Calculated properties

Task: estimate the optB88-vdW//rev-vdW-DF2 result for *CH3CHC(O)CHC + *O → *CH2CHC(O)CHC + *OH on Ru(0001) (remark: not checked against measurements).
Answer: ΔEr (each adsorbed species calculated separately) 0.38 eV

Q: What does rev-vdW-DF2 give for the reaction Al(CH3)2* + ScI3* → Al(CH3)2I* + ScI2* on Al/Sc-terminated Al3Sc(111) (remark: this method puts whole depositions too far uphill)?
A: The ΔEr (each adsorbed species calculated separately) is 0.99 eV.

Task: estimate the rev-vdW-DF2//r2SCAN+rVV10 result for the reaction O-H* + Ru(EtCp)(dmpd) → O-Ru(EtCp)* + Hdmpd (Ru(EtCp)(dmpd) = (2,4-dimethylpentadienyl)(ethylcyclopentadienyl)ruthenium) on amorphous SiO2 with 4.1 OH per nm² (1.45 nm² cell) (remark: not checked against measurements; one patch of a glass that a learned potential made; the slab has a lower form).
Answer: reaction energy to the adsorbed products, relative to the separated reactants -0.87 eV, ΔE_rxn (separated reactants → separated products) 0.98 eV, overall reaction energy, separated reactants to separated products (annealed surface) 0.84 eV and energy cost of desorbing the volatile by-product 1.85 eV

Task: estimate the optB88-vdW//rev-vdW-DF2 result for surface decomposition of AlBrCl3* to AlBrCl2* + Cl* on the Al termination of Al3Ta(110) (remark: this method puts whole depositions too far uphill).
Answer: ΔEr (each adsorbed species calculated separately) -0.21 eV

Q: What does optB88-vdW//rev-vdW-DF2 give for the reaction Al(hfac)* → Al* + hfac* on Rh(111) (hfac: hexafluoroacetylacetonate) (remark: this method puts whole depositions too far uphill)?
A: The ΔEr (each adsorbed species calculated separately) is 1.27 eV.

Task: estimate the r2SCAN+rVV10//rev-vdW-DF2 result for CH2CO(ads) → CH2(ads) + CO(ads) on Mo(321) (remark: not checked against measurements).
Answer: ΔEr (each adsorbed species calculated separately) -0.08 eV

Task: estimate the optB88-vdW//rev-vdW-DF2 result for SiCl2OH(ads) → SiCl2(ads) + OH(ads) on hexagonal MoSi2(10-11) (Si termination) (remark: not checked against measurements).
Answer: ΔEr (each adsorbed species calculated separately) -0.17 eV

Task: estimate the optB88-vdW//rev-vdW-DF2 result for CCN* → CN* + C* on Ir(111) (remark: not checked against measurements).
Answer: ΔEr (each adsorbed species calculated separately) 0.25 eV

Q: What does rev-vdW-DF2//r2SCAN+rVV10 give for the etch step (*Si)(*SiH)SiH2 + H(g) → (*Si)SiH3 + *SiH• (H• breaking the Si-Si chain bond; once the site has reacted with 1 H2) on slab of Si(110) whose top-layer atoms are each capped with one H (cell area 1.25 nm²) (remark: not checked against measurements; other bonds change too)?
A: The reaction energy ΔEr (product relative to isolated reactants) is -0.46 eV.

Task: estimate the RPBE//rev-vdW-DF2 result for CHC* → CH* + C* on W(110) (remark: not checked against measurements).
Answer: ΔEr (each adsorbed species calculated separately) -0.01 eV

Q: What does rev-vdW-DF2//r2SCAN+rVV10 give for the reaction [C2H6N]* + Ru(dmbd)(CO)3 → [C2H6N]Ru(dmbd)(CO)2* + CO (Ru(dmbd)(CO)3 = tricarbonyl(2,3-dimethylbutadiene)ruthenium) at a full inhibitor layer of bis(dimethylamino)dimethylsilane (bound by SiMe2(NMe2)2 → SiC4H12N* + C2H6N*; 1.1 per nm²), less one molecule per cell, on clean (100)-oriented TiN surface (surface cell area 1.78 nm²) (remark: not checked against measurements)?
A: The reaction energy to the adsorbed products, relative to the separated reactants is 0.87 eV and the ΔE_rxn (separated reactants → separated products) is 1.06 eV.

Task: estimate the r2SCAN+rVV10 result for the reaction Br* + H* → HBr(g) (recombinative desorption) at the two atoms of one dimer (Si-Br and Ge-H) on otherwise H-covered Si(001)-2×1 (2.36 nm² cell) (remark: not checked against measurements).
Answer: ΔE_rxn (separated products) 2.77 eV

Task: estimate the r2SCAN+rVV10 result for the reaction N-H* + Ru(acac)3 → N-Ru(acac)2* + Hacac (Ru(acac)3 = tris(acetylacetonato)ruthenium) at a full inhibitor layer of acetic acid (bound by AcOH + NH2* → C2H3O2* + NH3; 4.3 per nm²), less one molecule per cell, on amorphous Si3N4 with 4.3 NH2 and 4.3 NH per 100 Å² of surface (surface cell area 1.16 nm²) (remark: not checked against measurements; its edge-sharing tetrahedra may be unusually reactive; one patch of a glass that a learned potential made; the slab has a lower form).
Answer: ΔE_rxn (separated reactants → separated products) 0.86 eV

Task: estimate the optB88-vdW//r2SCAN+rVV10 result for the reaction Hf(NMe2)4 → C8H23HfN4* + H* (by C-H scission; Hf(NMe2)4 = tetrakis(dimethylamido)hafnium) at a full inhibitor layer of pivalic acid (bound by tBuCOOH → C5H9O2* + ½ H2; 3.4 per nm²) on clean copper (111) surface (surface cell area 1.48 nm²) (remark: not checked against measurements; a product has no bond to the surface, and might desorb; the inhibitors move aside, over an unknown barrier).
Answer: reaction energy to the adsorbed products, relative to the separated reactants 0.45 eV